Calculated properties

## Ca$_4$PdIn(001) in C2/c, monoclinic, 11.2 Å film
HSE06 results
workfunction: 2.94 eV